* hexagonal GaN (P63mc) with Ge substituting for 6.25% of the N atoms (2.7×10²¹ cm⁻³), neutral dopants on a regular lattice, r2SCAN cell of the dopant-free crystal, SOC off: HSE06 on r2SCAN geometries (remark: not checked against measurements; the valence band edge is ill-defined) calculated mean energy of the lowest majority-spin Ge p level in the gap (above the valence band edge) 0.180 eV, calculated bottom of the lowest majority-spin Ge p level in the gap (above the valence band edge) -0.080 eV, calculated top of the lowest majority-spin Ge p level in the gap (above the valence band edge) 0.370 eV, filling of the lowest majority-spin Ge p level in the gap 100 %, share on Ge of the lowest majority-spin Ge p level in the gap 31 %